diamond cubic silicon (space group No. 227), complex formed by As at a substitutional site and S at a substitutional site, charge 0, spin 1/2, about Cs symmetry, nucleus: Si with 4 Si at 2.36 to 2.37 Å, 5.87 Å from the atom with the most spin, mean of 2 alike by HSE06 (remark: the cell is far too small for this state; the isotropic part lacks core polarization) -> principal ²⁹Si hyperfine value (smallest in size) -20.8 MHz, principal ²⁹Si hyperfine value (middle in size) -21.2 MHz, principal ²⁹Si hyperfine value (largest in size) -22.7 MHz
4H-SiC (space group P63mc), Re on Si's site, 4H polytype, charge +1, spin 1, on the quasi-cubic site of Si, about C3v symmetry, nucleus: Si with 4 C at 1.88 to 1.90 Å, 3.16 Å from the atom with the most spin, mean of 9 alike by HSE06 (remark: the isotropic part lacks core polarization) -> principal ²⁹Si hyperfine value (smallest in size) -22.2 MHz, principal ²⁹Si hyperfine value (middle in size) -22.3 MHz, principal ²⁹Si hyperfine value (largest in size) -28.8 MHz